Within r2SCAN with semicore states, an O atom (bonded to 1 In, 1 Ga and 1 Zn at 1.83 to 2.13 Å) in a-InGaZnO4 (low density, 5.24 g/cc) (sample 3, generated by quenching, no defect introduced) (remark: such values missed their lab check; a learned potential made the glass) is found to have an electric quadrupole coupling constant C_Q of the O-17 nucleus of 4.70 MHz. Within r2SCAN + SOC, tetragonal ordered PtCd0.5Zn0.5 (space group P4/mmm) (remark: not checked against measurements) is found to have an a-axis ρ₀λ figure of merit in the constant-mean-free-path approximation of 13.3 ×10⁻¹⁶ Ω m², a c-axis ρ₀λ figure of merit in the constant-mean-free-path approximation of 10.2 ×10⁻¹⁶ Ω m² and a (ρ₀λ)_avg, average over transport directions, constant mean free path of 12.1 ×10⁻¹⁶ Ω m². the aqueous conversion of [YF4(OH)(H2O)2]²⁻ (pentagonal bipyramidal, singlet) to [YF4(OH)(H2O)]²⁻ (octahedral, singlet) (balanced by liquid water) was studied in ωB97M-V/SMD//B3LYP-D4 with no outer waters (remark: not checked against measurements), where its ΔG° at 25 °C equals -15.8 kJ/mol. the elementary step IrCl(CO)3* + O* → IrCl(CO)2* + CO2* on Ir(111) was studied in rev-vdW-DF2 (remark: the saddle is only one stage's, and another may be higher; DFT didn't follow the whole path), where its Ir-C separation at the saddle point for the dissociating bond equals 2.56 angstrom, its length of the forming C-O bond in the transition state equals 1.89 angstrom, its rigid-slab imaginary frequency at the first-order saddle point, given as a positive number equals 397 1/cm, its net Bader charge on the adsorbate in the activated complex equals -0.98 e and its zero-point energy correction to the forward activation energy equals -0.02 eV. Within RPBE//rev-vdW-DF2, the reaction C2H5* → C2H4* + H* on Mo(321) (remark: not checked against measurements) is found to have a ΔrE for separately adsorbed species of 0.02 eV. Diffusion of interstitial Al in orthorhombic HfO2 (space group Pca2_1) (path: the lowest for long-range travel along one line, charge +1) was studied in DFT (PBEsol) (remark: not checked against measurements), where its migration energy equals 2.10 eV, its migration volume ΔVm = ∂Em/∂P equals 1.9 Å³, its dE_m/dε for in-plane biaxial strain, (001) plane (ε > 0 in tension) equals -62 meV/% and its strain derivative of the migration barrier for uniaxial stress along [100] (tensile strain positive) equals -23 meV/%. Within RPBE//r2SCAN+rVV10, the reaction O-H* + Sn(NMe2)4 → O-Sn(NMe2)3* + HNMe2 (first ligand exchange) on α-cristobalite SiO2(101) with 4.9 single silanols per nm² (1.63 nm² cell) (remark: r2SCAN+rVV10 missed its lab check on barriers; no saddle was found; the barrier from the intact adsorbed state is unknown) is found to have an Ea,overall incl. desorption (largest energy increase from any state to a later one) of 0.00 eV. Within transition-state theory on rev-vdW-DF2//r2SCAN+rVV10 (no better than guessing on published processes), the initial uptake of tetrakis(dimethylamido)zirconium after the inhibitor bis(dimethylamino)dimethylsilane (100 Pa; a layer with a one-molecule gap in each cell wherever it stays) on uncovered Cu(111) compared with hydroxyl-covered monoclinic ZrO2(-111), bridging OH density 4.5 nm⁻² (partial pressure of the precursor: 10 Pa) (remark: this method missed its lab check on sticking probabilities; first steps on ideal surfaces, not a film's selectivity; this approach missed its lab check on selectivity; uptake on Cu(111) may be too high) is found to have a log10 uptake rate on Cu(111) minus log10 uptake rate on ZrO2 at 150 °C of 0.3. the breakup of the free diatomic anion IF⁻ into I⁻ and a neutral fluorine atom was studied in ωB97M-V//ωB97X-D3(BJ) (remark: not checked against measurements), where its energy of dissociation at 0 K equals 1.87 eV. Within r2SCAN meta-GGA, the P-4m2 phase of Si3Ge with tin substituted for 3.12% of its germanium atoms (3.8×10²⁰ dopants per cm³) (chemically ordered alloy, periodic neutral impurities, r2SCAN lattice of the undoped host, spin-orbit coupling neglected) (remark: the same calculation in HSE06 missed its lab check) is found to have a calculated doping-induced change in the separation of the host-like conduction and valence band edges of -0.020 eV. Within HSE06 hybrid DFT, delta′-Al3Li (remark: not checked against measurements) is found to have a ρ₀λ product (constant mean free path approximation) of 8.26 ×10⁻¹⁶ Ω m². An In atom (bonded to 5 O; 3.76 Å from the defect) at interstitial H (charge -1; as a hydroxyl; nearest metals In at 2.3 Å, Zn at 2.4 Å, In at 2.5 Å, Zn at 2.5 Å and In at 2.7 Å) in amorphous multicomponent oxide with In, Ga and Zn cations in a mole ratio of 4:1:1 was studied in r2SCAN meta-GGA (remark: not checked against measurements; a learned potential made the glass; it may ionize in a larger cell; metals trap two of the electrons, and in HSE06 such forms are almost never as stable as charge +1; without the cell's charged background, about 0.2 eV higher per unit of positive charge; with the core hole its sign may differ), where its ΔEB(In 1s, initial state) with respect to the pristine-film In average equals 0.07 eV and its initial-state In 1s core-level binding energy shift relative to the same atom in the defect-free structure equals 0.15 eV. The reaction N(surface) + 3 HF(g) → 3 F(surface) + NH3(g) on initially bare β-Si3N4(10-10), after replacing 1.5 N per nm² by 3 F each (1.32 nm² cell) was studied in r2SCAN+rVV10 (remark: not checked against measurements; a rebuilt layer, which a real surface needn't reach), where its average reaction energy from zero to this coverage equals -7.94 eV and its ΔEr averaged over the coverage interval starting at 0.8 nm⁻² and ending at this coverage equals -7.03 eV. The reaction Hf(NMe2)4 → Hf(NMe2)3* + NMe2* (Hf(NMe2)4 = tetrakis(dimethylamido)hafnium) at a full inhibitor layer of (dimethylamino)trimethylsilane (bound by SiMe3(NMe2) → SiC5H14N* + ½ H2; 2.0 per nm²), less one molecule per cell, on Co(0001) (clean surface) (surface cell area 1.47 nm², p = 10 Pa) was studied in transition-state theory on optB88-vdW//r2SCAN+rVV10 (remark: not checked against measurements; an unconfirmed saddle; the inhibitors move aside, over an unknown barrier; the product can fall back, so it assumes a further step that takes 1 s; with estimated vibrations), where its log10 of the site-normalised net rate (s⁻¹) at 150 °C, parallel reactions not considered equals 2.3, its log10 of the site-normalised net rate (s⁻¹) at 250 °C, parallel reactions not considered equals -1.4 and its log10 of the site-normalised net rate (s⁻¹) at 350 °C, parallel reactions not considered equals -4.1. the aqueous cleavage of the Zn-O bond of Zn(OH)(H2O)2-OGa(OH)2(H2O) (a cluster model of an oxide of In, Ga, Zn or Sn, such as IGZO or ITO) by water (3 further explicit waters, in pure water, hydrolysis) was studied in r2SCAN-D4/SMD//B3LYP-D4 (remark: this method missed its lab check; the metal has fewer neighbors than in many solids, so may react far more easily than its film; the metal may hold too few waters; ωB97M-V's barriers on metals are below measured ones; forms with a further bridge, which can be much lower, were left out), where its free energy of activation ΔG_act (25 °C, max. rise from reactants or any prior minimum) equals 32.6 kJ/mol and its per-bond log10 TST rate (rate in s⁻¹) in water alone at T = 25 °C equals 7.1. the gas-phase reaction Hf(CH3O)(MeCp)2(CH3) + SiH3OH → Hf(OSiH3)(CH3O)(MeCp)(CH3) + MeCpH (second reactant: a molecular model of a lone silanol, in its smallest model; surface modeled: silica; MeCpH: 1-methylcyclopentadiene) was studied in PBE0-D3(BJ)//ωB97X-D3(BJ) (remark: not checked against measurements), where its Δ‡H at 298 K (singlet PES, referenced to separated reactants) equals 43.1 kJ/mol. Within RPBE at r2SCAN's lattice, N on a lattice site paired with Ni at an interstitial site in diamond cubic Si (space group Fd-3m) (charge state +1, Cs symmetry) (remark: the structure may be metastable in r2SCAN; further local modes may be missing) is found to have an average distance between the defect N and its 3 neighbouring Si atoms in a supercell of 64 lattice sites sampled at a single k-point of 1.929 angstrom. Within r2SCAN meta-GGA, N at an interstitial site in monoclinic Ga2O3 (M_tot = 1 μ_B at q = +4, M_tot = 0 μ_B at q = +3) (remark: the same atoms are lower as another defect; one charge would lose its carrier to a band; the host also self-traps holes; such barriers missed their lab check, and real ones can be far lower) is found to have a classical hole capture barrier at charge +3 from the configuration coordinate diagram of 0.71 eV. Within PBE0-D3(BJ)/SMD//B3LYP-D4, Si-Br bond scission by HF in the halogen-etched Si model cluster Si(SiH3)3-Br in water (1 further explicit water, etchant at 1 mol/L, associative path) (remark: this method missed its lab check; no saddle was found, so a constrained structure stands in for it) is found to have a Gibbs free energy of TS2 (Si–Br bond cleavage) relative to the separated reactants at 25 °C of 96.2 kJ/mol. Within r2SCAN molecular dynamics, a recoiling N atom in AlN (space group P63mc) (wurtzite structure, bonded to 4 Al, 192-atom cell at 0 K, kicked about 3° off [000-1], 3° from pointing at a bonded neighbour, on a line that passes 0.1 Å from the Al atom 1.9 Å ahead) (remark: not checked against measurements; from the kinematics of one head-on collision with a free atom) is found to have a kinematic threshold energy Eth of incident H ions for any lasting lattice damage of 447 eV, a kinematic threshold energy Eth of incident He ions for any lasting lattice damage of 162 eV, a kinematic threshold energy Eth of incident B ions for any lasting lattice damage of 114 eV, a kinematic threshold energy Eth of incident F ions for any lasting lattice damage of 115 eV, a kinematic threshold energy Eth of incident Ar ions for any lasting lattice damage of 146 eV and a kinematic threshold energy Eth of incident As ions for any lasting lattice damage of 211 eV. Rh (fcc) sigma-9 (221)[1-10] symmetric tilt boundary containing W (solute coverage of one atom per 0.87 nm²) was studied in r2SCAN meta-GGA (remark: only its sign was checked against measurements; the host has moments that may be an artifact), where its Rice-Wang ΔW_sep per solute, most favorable free-surface site on either side of the fracture (< 0 embrittling) equals -0.20 eV and its areal change in separation energy caused by the solute, for the most favorable site on either fracture surface equals -0.04 J/m2. The reaction O-H* + SiMe2(tBu)(NMe2) → O-SiMe2(tBu)* + HNMe2 (SiMe2(tBu)(NMe2) = (tert-butyl)(dimethylamino)dimethylsilane) on a-Al2O3 (7.2 OH/nm²) (1.11 nm² periodic slab model) was studied in ωB97M-V//r2SCAN+rVV10 (remark: not checked against measurements; one patch of a glass that a learned potential made; the slab has a lower form), where its energy of the adsorbed products relative to the separated reactants equals -1.49 eV, its energy of the separated products relative to the separated reactants equals -1.07 eV and its ΔE_des (gaseous product) equals 0.41 eV. electron-impact dissociative attachment of Re(O)H gas forming ReO and H⁻ was studied in CCSD(T)//ωB97X-D3(BJ) (remark: not checked against measurements; some of this molecule's thresholds have a large triples correction; a ground state's spin is unsure; lacks the spin-orbit correction), where its 0 K thermochemical limit for the reaction equals 2.33 eV. Within LAK on r2SCAN geometries, an O atom (neighbours Ga at 1.82 Å (which has 3 O), Ga at 1.91 Å (5 O), Zn at 1.94 Å (4 O); 3.12 Å from the defect) at an O vacancy (charge +1; the missing O was bonded to 1 In, 1 Ga and 1 Zn; nearest metals Ga at 1.9 Å, Zn at 2.3 Å, In at 2.5 Å, Ga at 3.2 Å and Zn at 3.2 Å) in amorphous In-Ga-Zn oxide (In:Ga:Zn = 1:2:1) (remark: a learned potential made the glass; this form is never the stable one in HSE06) is found to have a s contribution to the local spin moment in the PAW sphere of 0.007 electrons and a p-orbital spin population in the atom's PAW sphere of 0.043 electrons. Within r2SCAN-D4//ωB97X-D3(BJ), the gas-phase dissociative electron attachment e⁻ + SiCl2(OMe) → SiCl2 + OCH3⁻ (remark: not checked against measurements) is found to have a 0 K thermochemical limit for the reaction of 1.73 eV. Within PBEsol + Boltzmann transport with electron-phonon scattering, rocksalt LuS (space group Fm-3m) (remark: the same calculation in r2SCAN missed its lab check) is found to have a phonon-limited electrical resistivity at 295 K of 19.2 μΩ cm and an electron mean free path λ at 295 K, from the ρλ product and the phonon-limited resistivity of 4.75 nm. the gas-phase reaction WCl5(CO) → WCl5 + CO was studied in a collision-limit estimate on PBE0-D3(BJ) (remark: not checked against measurements; spin-orbit coupling is treated only roughly; at the collision or kT/h limit), where its upper limit of log10 k∞ (k∞ in s⁻¹) at 400 °C equals 13.1. Within r2SCAN+rVV10 on rescaled r2SCAN geometries, P at an interstitial site in tetragonal CuAl2 (space group I4/mcm) (P at its most stable position, relative to P2 gas) (remark: not checked against measurements) is found to have an E_sol (no ZPE) of -0.02 eV and a zero-point-corrected dissolution energy (zero-point term from r²SCAN) of 0.02 eV. Within CCSD(T)//ωB97X-D3(BJ), the gas-phase dissociation SiH3Et → SiH2Et + H (remark: not checked against measurements) is found to have a 0 K bond dissociation energy of 3.93 eV. the Sr + W system (two neutral atoms in free space) (lowest-energy state found, μ > 0 for W(δ+) polarity) was studied in scalar-relativistic r2SCAN, where its electric dipole moment at an internuclear distance of 2.4 Å equals -4.57 D, its electric dipole moment at an internuclear distance of 2.6 Å equals -1.68 D and its electric dipole moment at an internuclear distance of 2.8 Å equals -1.86 D. Within ωB97M-V//ωB97X-D3(BJ), the gas-phase ion-pair formation e⁻ + Mg(NEtMe)(OH) → Mg(OH)⁻ + NEtMe⁺ (rearranged) + e⁻ (remark: not checked against measurements) is found to have a 0 K thermochemical limit for the reaction of 6.96 eV. An O atom (bonded to 2 In and 2 Ga at 2.01 to 2.18 Å) in amorphous indium-gallium oxide (1:1 In:Ga) (sample 1, generated by quenching, no defect introduced) was studied in HSE06 on r2SCAN geometries (remark: such values missed their lab check; a learned potential made the glass; the sign means little, as η is near 1), where its electric quadrupole coupling constant C_Q of the O-17 nucleus equals -2.76 MHz.